Computed values

Within r²SCAN, Ba2Mg2Ga (C2/c, #15) is found to have an E_form of -0.21 eV per atom. Within r2SCAN+rVV10, LiHgSCl (R3m, #160) is found to have an E_form of -1.07 eV per atom.